Simulation summary

With r²SCAN+rVV10, we obtain for ordered SnTe0.25S0.75 in Pm a magnetic moment per atom of 0.00 μB/atom. Calculations on TlOH·H2O in Cmc21 with HSE06 hybrid DFT yield a calculated minimum vertical gap between the valence and conduction bands of 4.09 eV. Calculations on 6H-barium ruthenium trioxide with r2SCAN meta-GGA yield a formation enthalpy of -2.04 eV/atom. With HSE06 hybrid DFT, we obtain for SrZn2O3 in Immm a calculated energy band gap of 3.02 eV. Calculations on the (170) PrNiHg surface in Cmcm (no spin) with r2SCAN meta-GGA yield a workfunction of 3.49 eV. With HSE06 hybrid DFT, we obtain for LiBeH3 in C2 a calculated minimum vertical gap between the valence and conduction bands of 6.25 eV. Calculations on Rb2KAlO3 in C2/m with HSE06 hybrid DFT yield a calculated minimum vertical gap between the valence and conduction bands of 4.37 eV. Calculations on the (10-1) FeRhS4 surface in P2_1/c with r2SCAN meta-GGA yield a surface energy per unit area of 0.68 J m⁻². Calculations on lanthanum monogermanide in Pnma with the RPA on formation and cohesion (on r²SCAN's orbitals) yield an E_f (RPA) of -0.88 eV/atom. With HSE06 hybrid DFT, we obtain for Sc2(SeO3)3 in P63/m a calculated minimum vertical gap between the valence and conduction bands of 5.83 eV. Calculations on the (110) InSnF3 surface in Cm with r²SCAN+rVV10 yield a surface energy per unit area of 0.34 J m⁻². With r²SCAN+rVV10, we obtain for PbTi3O7 in P21/m a magnetic moment per atom of 0.00 μB/atom. With HSE06 hybrid DFT, we obtain for YNiSb in F-43m a calculated energy band gap of 0.44 eV. Calculations on tetraindium tritelluride in Pnnm with G0W0 with spin-orbit coupling yield a calculated energy band gap of 0.55 eV. When In4Te3 (Pnnm) is measured, the band gap is 0.48 eV (In4Se3 type, orthorhombic, direct). With r2SCAN meta-GGA, we obtain for ThCu5Hg in Pnma a modulus of rigidity of 41 GPa and a tensile modulus of 111 GPa. Calculations on the (11-1) ScNb2O6 surface in P2_1/c with r2SCAN meta-GGA yield a workfunction of 4.41 eV.